Computed values

Al (space group Fm-3m), adsorbed atomic O on the (111) surface, unreconstructed, with the B step (close-packed, with a triangular microfacet), on the vicinal (332) surface with terraces 13.1 Å wide, one O per 8.5 Å of step, with O in the terrace's middle, in an fcc hollow, bonded to 3 Al of the terrace by GGA-PBEsol (remark: converged only to about 0.04 eV) → work-function shift Δφ with respect to the clean surface 0.00 eV
Rh (space group Fm-3m), aluminum impurity atom on the (111) facet, surface: vicinal (332) (unreconstructed), step: B (close-packed, triangular microfacet), terrace width: 12.3 Å, line density: 1 Al/8.0 Å of step, site: substitutional Al_Rh (top layer, mid-terrace) by GGA-PBEsol (remark: converged only to about 0.04 eV) → work-function shift Δφ with respect to the clean surface 0.05 eV
W (space group Im-3m), solute Ag on the (110) surface, unreconstructed, with the step along [1-11], on the vicinal (5 4 -1) surface with terraces 11.6 Å wide, one Ag per 8.2 Å of step, with Ag in place of a top-layer W atom in the terrace's middle by GGA-PBEsol (remark: converged only to about 0.04 eV) → work-function shift Δφ with respect to the clean surface 0.02 eV
Cu (space group Fm-3m), cobalt impurity atom on the (111) facet, vicinal (332) face without reconstruction, 11.7 Å terraces separated by close-packed B ledges (triangular microfacets), one Co solute per 7.6 Å of ledge, replacing an outermost-layer Cu atom at the foot of the ledge by GGA-PBEsol (remark: converged only to about 0.04 eV) → work-function shift Δφ with respect to the clean surface 0.07 eV